{"compound": "aluminum nitride (AlN)", "system": "pair made of S on the N site and Li on the Al site, charge -1, atom: S with 1 Li at 2.18 Å and 3 Al at 2.18 to 2.21 Å, part of the defect", "method": "PBEsol ΔSCF on r²SCAN geometries", "remark": "such values missed their lab check, which had only other elements", "S 2p BE shift referenced to the sulfur-on-nitrogen defect with charge +1 [eV]": -1.55}
{"compound": "indium phosphide (InP)", "system": "pair made of H at an interstitial site and S on the P site, charge 0, atom: S with 4 In at 2.58 to 3.20 Å, part of the defect", "method": "PBEsol ΔSCF on r²SCAN geometries", "remark": "such values missed their lab check, which had only other elements; one k-point can split like atoms by about 0.3 eV", "S 2p BE shift referenced to the sulfur-on-phosphorus defect with charge +1 [eV]": -0.56}